{"formula": "Cu(111) versus a-HfO₂, both bare", "case": "initial uptake of tetrakis(tert-butoxo)hafnium with no inhibitor, precursor at 10 Pa", "xc": "transition-state theory on r2SCAN+rVV10 (no better than guessing on published processes)", "remark": "this method missed its lab check on sticking probabilities; first steps on ideal surfaces, not a film's selectivity; one patch of a glass that a learned potential made; this approach missed its lab check on selectivity; uptake on bare HfO2 may be too high", "log10 of the uptake rate on Cu(111) over that on bare HfO2 (150 °C)": 0.0, "log10 of the uptake rate on Cu(111) over that on bare HfO2 (250 °C)": -1.0}